Simulation summary

Mo(CO)₆* → Mo(CO)₅* + CO* on Si-terminated Mo₃Si(110) was studied in optB88-vdW//rev-vdW-DF2 (remark: the same calculation in rev-vdW-DF2 missed its lab check), where its reaction barrier measured from the adsorbed reactant equals 0.79 eV and its apparent activation barrier, referenced to the gas-phase reactant equals 0.26 eV. Cl_O in cubic Sc₂O₃ (space group No. 206) was studied in HSE06 (remark: this method missed its lab check on levels), where its PL FWHM (300 K, hole capture, initial charge 0) equals 0.68 eV. Within r2SCAN-D4/SMD//B3LYP-D4, the aqueous oxidation of the Si-As bond of Si(OH)3-AsH2 (a cluster model of arsenic-doped silicon) by H2O2 (3 further explicit waters, etchant at 1 mol/L, multistep oxidation) (remark: this method missed its lab check) is found to have a ΔG‡ at 25 °C (maximum rise in G from the reactants or any prior minimum) of 57.4 kJ/mol and a log10 k (Eyring, per bond, k in s⁻¹, 25 °C, 1 M etchant) of 2.7. S substituting for Si at the coincidence interface of tetragonal WSi2(110) with N-terminated TiN(111) (substituting on the most compressed Si site, one solute atom per 0.71 nm², matched at 4:9 surface cells, rotated by 0.2°, TiN strained by 1.2% and 0.4%) was studied in r2SCAN (remark: not checked against measurements; an idealized interface, with no sites tried inside the TiN; the solute relaxes over 1 Å off that site), where its solute binding energy relative to a substitutional site in bulk WSi₂, negative if bound equals -0.22 eV. Within r2SCAN, cubic TiN (space group No. 225) (in tension along [211], other stresses relaxed) is found to have a volume change at 15% tensile strain of 8.6 %, a volume change at 17.5% tensile strain of 10.2 % and a volume change at 20% tensile strain of 11.8 %. Within PBE0-D3(BJ)//ωB97X-D3(BJ), the gas-phase dissociation SiH3(NsBu2) → SiH3 + NsBu2 (remark: not checked against measurements) is found to have a bond dissociation energy at 0 K of 3.51 eV. a (101̄1)-oriented hexagonal WAl₅ surface (space group No. 182) (outer planes as cut: W/Al/W/Al at depths of 0.0/0.3/0.6/0.9 Å) was studied in optB88-vdW//rev-vdW-DF2 (remark: not checked against measurements), where its vacuum work function equals 4.17 eV. Interstitial Ru in ferroelectric LiNbO3 (space group R3c) was studied in r2SCAN with HSE06 band edges (remark: a lower state may be missing; less sure for a partly filled d or f shell; the host's gap is unsure; the guest may have taken a host atom's site), where its E(2+/0) - E_VBM equals 4.26 eV and its E_CBM - E(2+/0) equals 0.77 eV. Within RPBE//rev-vdW-DF2, the reaction H2O* + O* → 2 OH* on Mo/N-terminated β-Mo2N(001) (remark: no saddle, as the path falls straight to the products; the top lies below the separated reactants or products) is found to have a top of the proposed energy profile, referenced to the individually adsorbed reactants of -0.27 eV. the loss of one H atom from a ligand of adsorbed Ni(acac)2 yielding Ni(CH₃C(O)CHC(CH₂)O)(acac)* and H* on Ni(111) (acac: acetylacetonate) was studied in harmonic transition-state theory on rev-vdW-DF2 (remark: this method missed its lab check on barriers), where its 200 °C forward rate constant, log10(k/s⁻¹) equals 10.3, its 300 °C forward rate constant, log10(k/s⁻¹) equals 10.9, its 400 °C forward rate constant, log10(k/s⁻¹) equals 11.4, its log10 k_b (s⁻¹ per site, unit coverages) at 300 °C equals 6.9 and its log10 of the fraction of gas-phase collisions with the surface that lead to reaction at 300 °C equals 0.0. The reaction O-H* + HfCl4 → O-HfCl3* + HCl at a full inhibitor layer of butanethiol (bound by BuSH + OH* → C4H9S* + H2O; 2.7 per nm²), less one molecule per cell, on a-TiO₂ (4.1 OH/nm²) (1.46 nm² cell, gas at 10 Pa) was studied in transition-state theory on ωB97M-V//r2SCAN+rVV10 (remark: not checked against measurements; an unconfirmed saddle; one patch of a glass that a learned potential made; with estimated vibrations), where its log10 of the reaction probability at 250 °C equals 0.0. Within transition-state theory on ωB97M-V//r2SCAN+rVV10, the reaction O-[C3H9Si]* + TiBr4 → O-TiBr3* + [C3H9Si]Br at a full inhibitor layer of (dimethylamino)trimethylsilane (bound by SiMe3(NMe2) + H* → SiC3H9* + C2H7N; 0.7 per nm²) on methylated amorphous SiO2 (a model of SiOCH), with 2.8 Si-CH3 and 1.4 OH per nm² (1.45 nm² cell, gas at 10 Pa) (remark: not checked against measurements; one patch of a glass that a learned potential made; the slab may have a lower form; with estimated vibrations) is found to have a base-10 logarithm of the per-site net rate in s⁻¹ at 250 °C, assuming no competing reactions of -11.9, a base-10 logarithm of the per-site net rate in s⁻¹ at 400 °C, assuming no competing reactions of -9.3 and a base-10 logarithm of the per-site net rate in s⁻¹ at 550 °C, assuming no competing reactions of -7.5. Within PBEsol ΔSCF on r2SCAN+rVV10 geometries, a surface O atom (bonded to H and Al, and to Sn of the adsorbate; donating 2 H bonds to O; 0.3 Å above the adsorbate-free surface's top heavy atom) beside intact adsorbed SnCl4 on hydroxylated α-Al2O3(0001), with 15.3 bridging OH per nm² (coverage 0.73 per nm²) (remark: its lab check passed, but had no case like this; a bond of the surface opens) is found to have a binding energy E_b of the oxygen 1s level with respect to the vacuum level of the surface without adsorbates (calibrated to one measured line) of 536.53 eV and an oxygen 1s core-electron binding energy shift (ΔCEBE) from the same level in the substrate of 2.19 eV. gaseous Ru(NH3) (name: ammineruthenium) was studied in ωB97X-D3(BJ) (remark: a ground state's spin is unsure), where its charge on the Ru atom from Hirshfeld population analysis (HPA) equals -0.16 e, its Hirshfeld charge on the NH3 ligand equals 0.16 e, its Ru Hirshfeld spin population equals 3.88 and its Hirshfeld spin population on the NH3 ligand equals 0.11. Within HSE06 on r2SCAN geometries, Cu substituting for Ge at the 90° Shockley partial in cubic Ge (space group No. 227) (Burgers vector 1/6⟨112⟩, line along ⟨110⟩, glide plane (111), core structure: glide set, with the double-period reconstruction, one defect per 16.1 Å of line) (remark: the same calculation in r2SCAN missed its lab check in Si; an electronic state is unsure) is found to have an E_b to the dislocation (E_b > 0 attractive), E_F at midgap, q_core = -1, q_bulk = -2 of 1.24 eV and an E_b to the dislocation (q = -1, E_b > 0 attractive) of 1.27 eV. Cl occupying the oxygen site in amorphous 5:1:3 In-Ga-Zn oxide (at an O site originally bonded to Ga at 1.79 Å, Zn at 1.88 Å, In at 2.10 Å) was studied in r2SCAN (remark: a learned potential made the glass; not checked against measurements; one site in one model; in a larger cell the conduction band may take its electrons), where its E_CBM - E(+/-) equals -1.10 eV.